DFT results

Compound  Space group  Case  Theory  Remark  CBM depth below vacuum [eV]
Cd2Ge2AsP3(11-1) surface  C2  As-terminated, with CdGe beneath, from the bulk band edges  r²SCAN  -  4.3
C3H4KN3OS3(101) surface  P-1  KH-terminated, with 2 O, S, H and KC6H6N5S2 beneath, from the bulk band edges  r²SCAN+rVV10  -  3.2
ErMn2O5  Pbam  (100) surface, ending in O over O and Er, from the bulk band edges  HSE06  4f levels left out  3.6
Ca2V2O7(O2)  C2/c  (110) slab, terminated by 2 O, with CaO2 beneath, from the bulk band edges  r²SCAN  -  4.4
CuNi2(PO4)2(011) surface  P21/c  Ni-terminated, with half a layer of O and O beneath, from the bulk band edges  r²SCAN+U  -  4.8
EuMoO4F(010) surface  P21/c  O-terminated, with O beneath, from the bulk band edges  HSE06  -  6.3
SrRh2O4  Pmmn  (010) surface, ending in half a plane of Sr over 2 O, from the bulk band edges  HSE06  -  -0.8
monoclinic Cu2SiS3(201) surface  -  terminated by Cu (out of CuS), with S (out of SiS), Cu, CuS and SiS beneath, from the bulk band edges  HSE06  -  3.8
CeB2O4Cl  P-1  (001) surface, ending in Cl over Ce, from the bulk band edges  HSE06  -  3.0
BaMn(PO4)F2  P21/c  (010) surface, ending in O over Ba, from the bulk band edges  HSE06  -  2.9
alpha-CoC2O4·2H2O(20-1) surface  -  terminated by 2 H, with O beneath, from the bulk band edges  HSE06  -  2.1
ordered Mg0.2Hg0.8S(001) surface  I-4m2  terminated by half a layer of Hg, with S, Hg, S, Hg, S and Mg beneath, from the bulk band edges  HSE06  -  5.0
BaBeF4  Pnma  (001) surface, ending in F over F and Ba, from the bulk band edges  HSE06  -  -0.1
Mg4TiN4(10-1) surface  P-1  Mg-terminated, with N, Mg, N, Mg and MgN beneath, from the bulk band edges  r²SCAN  -  2.1
Ag2HgGeTe2Se2(001) surface  C2  terminated by half a layer of Hg, with Te beneath, from the bulk band edges  r²SCAN+rVV10  -  4.8
ordered CdTe0.5Se0.5(11-20) surface  P3m1  Cd2TeSe-terminated, with Cd2TeSe beneath, from the bulk band edges  r²SCAN+rVV10  -  4.8